Computed values

[r2SCAN] ScRhGe (P4/nmm): interband ε2 at 3 eV = 12, interband ε2 at 5 eV = 9.0
[r2SCAN] Rb2BiF6 (P21/c): effective electron mass at 10° to the ab-plane normal = 1.8 mₑ, electron mass parallel to the b-axis = 2.0 mₑ, electron effective mass along a direction 10° from [100] = 2.1 mₑ
[r2SCAN+U] LiMnF4·H2O (Pnma): B0 = 49 GPa
[r2SCAN+rVV10] Ba2LaSnSe5 (Cmc21) (remark: metallic, and in good metals electrons carry most of the heat): Pugh ratio (K/G) = 1.89, longitudinal wave speed cL = 3.34 km/s, shear sound velocity = 1.86 km/s, Debye velocity = 2.07 km/s, Debye temperature = 196 K, minimal lattice thermal conductivity (k_min) = 0.40 W m-1 K-1
[r2SCAN+rVV10] C14H14N2O4 (P-1): C 2p orbital occupancy per atom = 2.7, occupied C 2p band center relative to the valence band maximum = -4.61 eV, H 1s orbital occupancy per atom = 0.7, occupied H 1s band center relative to the valence band maximum = -5.38 eV, O 2p orbital occupancy per atom = 4.7, occupied O 2p band center relative to the valence band maximum = -3.08 eV
[r2SCAN] NbNi9Sn2 (P4/mmm): intraband plasma frequency = 1.94 eV, root-mean-square Fermi velocity = 2.23 ×10⁵ m/s, λ × ρ0 = 31.0 ×10⁻¹⁶ Ω m², minimum plasma energy ħω_p = 1.12 eV, Drude plasma energy (maximum over directions) = 2.24 eV, product of resistivity and electron mean free path along the most favourable axis = 24.0 ×10⁻¹⁶ Ω m²
[r2SCAN] MgNb2Pt9 (P4/mmm): volume-specific absorption cross-section σ_abs/V of a small sphere in H₂O (400–700 nm) = 6.7 μm²/μm³, volume-specific absorption cross-section σ_abs/V of a small sphere in H₂O (700–1350 nm) = 2.5 μm²/μm³
[r2SCAN] HfNi2Ir (P4/mmm): D(EF) = 0.65 per eV per atom
[r2SCAN+rVV10] BaHfBi2 (R-3m): D(EF) = 0.18 per eV per atom
[r2SCAN+rVV10] BaLaCuSe2S (Cmcm): Ba 5p orbital occupancy per atom = 6.0, occupied Ba 5p band center relative to the valence band maximum = -12.75 eV, La 5d orbital occupancy per atom = 1.9, La 4f orbital occupancy per atom = 0.2, occupied La 4f band center relative to the valence band maximum = -1.40 eV, Cu 3d orbital occupancy per atom = 9.8
[r2SCAN] LuCuS2 (Pnma): pressure coefficient of the band gap dE_g/dP = -24.5 meV/GPa, theoretical bandgap volume deformation potential αV = 1.96 eV, theoretical dE_g^dir/d ln V = 1.23 eV, K = 79.9 GPa
[r2SCAN] Ti2Rh4Zn3 (P-3m1): CIE L* = 78, color coordinate a* = -1, CIELAB b* = 2, CIELAB chroma C* = 2